First-principles data

## Al1 N2 Sc1 (C2/m), (010) slab, 7.6 Å film
DFT-PBEsol results
valence band maximum below the vacuum level: 3.86 eV

## Hg2Zn3S5, (11-20) film, about 8 Å thick (on the ordered crystal's own axes)
DFT (LDA) results
valence band maximum below the vacuum level: 5.95 eV